formula  system  functional  remark  spacing between cation layers 7 and 8 (counted from the face with the higher vacuum level) [Å]
unsupported (111) nanosheet comprising 8 cationic layers of orthorhombic Pbcn-Hf0.5Zr0.5O2  indices defined for lattice constants 4.9, 5.7, 5.2 Å, hafnium and zirconium occupying alternate planes, nothing adsorbed  r2SCAN+rVV10  not checked against measurements; it may have no barrier to the lower form; only metastable  3.031